DFT (r2SCAN) predicts that Hf2CaN3 (space group Immm, No. 71) has a Fermi-level DOS including spin-orbit effects of 0.33 per eV per atom and a cohesive energy including spin-orbit coupling of 6.41 eV/atom.
DFT (r2SCAN) predicts that Co2UGe2 (space group I4/mmm, No. 139) has a Fermi-level DOS including spin-orbit effects of 0.56 per eV per atom.
DFT (r2SCAN) predicts that InHfCu2 (space group P63/mmc, No. 194) has a Fermi-level DOS including spin-orbit effects of 0.31 per eV per atom.
r2SCAN+rVV10 gives Y4InTe3 (space group Cmmm) a Fermi-level DOS including spin-orbit effects of 0.39 per eV per atom.
DFT (r2SCAN) predicts that Ir2Ti2Ca (space group I4/mmm, No. 139) has a Fermi-level DOS including spin-orbit effects of 0.66 per eV per atom and a cohesive energy including spin-orbit coupling of 5.62 eV/atom.
DFT (r2SCAN) gives Zn3Hf (space group Pm-3m, No. 221) a Fermi-level DOS including spin-orbit effects of 0.56 per eV per atom and a cohesive energy including spin-orbit coupling of 2.82 eV/atom.
DFT (r2SCAN) gives Pt19Sr5 (space group R-3m, No. 166) a Fermi-level DOS including spin-orbit effects of 0.57 per eV per atom.
DFT (r2SCAN) predicts that Zn7Pt3Pd (space group Cmcm, No. 63) has a Fermi-level DOS including spin-orbit effects of 0.26 per eV per atom.
DFT (r2SCAN) predicts that CaMg3Au (space group P21/m) has a Fermi-level DOS including spin-orbit effects of 0.50 per eV per atom.
DFT (r2SCAN) gives AuCaSr (space group I4mm, No. 107) a Fermi-level DOS including spin-orbit effects of 0.86 per eV per atom.
DFT (r2SCAN) predicts that CuPt5Nb (space group P4/mmm, No. 123) has a Fermi-level DOS including spin-orbit effects of 0.88 per eV per atom and a cohesive energy including spin-orbit coupling of 5.55 eV/atom.
DFT (r2SCAN) gives ordered Hf0.5Ti0.5Nb7 (space group Cmmm, No. 65) a Fermi-level DOS including spin-orbit effects of 1.46 per eV per atom and a cohesive energy including spin-orbit coupling of 6.20 eV/atom.